Hf4GaN2 in P21/m, neutral Hf vacancy (3-fold site), 28-atom cell; r2SCAN+D3(BJ); near-Fermi-level density of states (DOS, window half-width ≈ 0.4 eV): 0.312 states/eV per atom
rhombohedral NbTa6 in R-3, neutral Nb vacancy, 35-atom cell; PBEsol; near-Fermi-level density of states (DOS, window half-width ≈ 0.4 eV): 1.291 states/eV per atom